DFT results

At the DFT (PBEsol) level, RuBi2FeO6 (No. 146) shows a density of states within about 0.2 eV of the Fermi level of 0.674 states/eV per atom and a largest spin moment on one atom of 3.599 μB.

According to DFT-LDA, PbSi4C3Ge2 (P3m1) has a density of states within about 0.2 eV of the Fermi level of 0.178 states/eV per atom.

At the DFT-LDA level, Ru2PdNiSi2 (No. 187) shows a density of states within about 0.2 eV of the Fermi level of 0.725 states/eV per atom.

According to DFT (PBE), ZrTiSi2 (P21/m) (+3% biaxial strain in the (100) plane) has a density of states within about 0.2 eV of the Fermi level of 0.313 states/eV per atom, an energy relative to the unstrained cell of 25.76 meV/atom and a mean in-plane stress, positive in tension of 7.800 GPa.

According to DFT (PBE), TaSnSe4 (P-3m1) has a density of states within about 0.2 eV of the Fermi level of 0.341 states/eV per atom.

According to DFT (PBEsol), silicon carbide (SiC) (No. 187) has a density of states within about 0.2 eV of the Fermi level of 0.289 states/eV per atom, a mean Fermi velocity of 10.82 10⁵ m/s and an energy relative to the R3m structure of 1236 meV/atom.

At the r2SCAN meta-GGA level, Ta2VC3 (P-3m1) shows a density of states within about 0.2 eV of the Fermi level of 0.386 states/eV per atom.

At the r2SCAN meta-GGA level, ordered Sr0.5Ca0.5Cd2Bi2 (No. 10) (+3% biaxial strain parallel to (001)) (remark: doubtful: the average over energy may be far from the value at the Fermi level itself, and can even change the other way) shows a density of states within about 0.2 eV of the Fermi level of 0.026 states/eV per atom.

At the DFT-LDA level, fluorite-type CoSi2 (Fm-3m) shows a density of states within about 0.2 eV of the Fermi level of 0.329 states/eV per atom and a mean Fermi velocity of 7.686 10⁵ m/s.

At the r2SCAN meta-GGA level, SrBaDySbO6 (F-43m) shows a density of states within about 0.2 eV of the Fermi level of 0.670 states/eV per atom, a spin polarisation near the Fermi level of -100 % and a largest spin moment on one atom of 4.828 μB.

At the r2SCAN meta-GGA level, TiF (P63/mmc) (at 10 GPa) shows a density of states within about 0.2 eV of the Fermi level of 0.703 states/eV per atom.

At the DFT (PBE) level, NbMn2Al (No. 225) shows a density of states within about 0.2 eV of the Fermi level of 0.771 states/eV per atom, a mean Fermi velocity of 2.249 10⁵ m/s, a spin polarisation near the Fermi level of -97.16 %, a largest spin moment on one atom of 1.202 μB, a Drude plasma energy (mean over directions) of 2.923 eV and a resistivity times mean free path, ρλ (mean over directions) of 14.47 10⁻¹⁶ Ω m².

According to DFT (PBE), HfNb3C4 (No. 215) has a density of states within about 0.2 eV of the Fermi level of 0.413 states/eV per atom.

According to DFT (PBE), Ta2NbSi6 (No. 21) (ε = +2.4% along [010], all other strain components zero) has a density of states within about 0.2 eV of the Fermi level of 0.340 states/eV per atom, an energy relative to the unstrained cell of 8.771 meV/atom and a uniaxial stress, positive in tension of 7.691 GPa.

According to LAK, SrHfP2 (No. 166) (under 2 GPa pressure) has a density of states within about 0.2 eV of the Fermi level of 0.084 states/eV per atom.

According to DFT (PBEsol), CoNiCu (I4mm) (+1% uniaxial strain along [110], other dimensions held) has a density of states within about 0.2 eV of the Fermi level of 0.877 states/eV per atom, a mean Fermi velocity of 3.221 10⁵ m/s, a spin polarisation near the Fermi level of -63.97 %, a largest spin moment on one atom of 1.679 μB, an energy relative to the unstrained cell of 0.939 meV/atom and a uniaxial stress, positive in tension of 2.740 GPa.